formula  symmetry  system  method  average distance d_avg from Lu to the 7 nearest atoms [Å]
YLuGe2  Pmma  1 + 1 superlattice  r²SCAN  2.996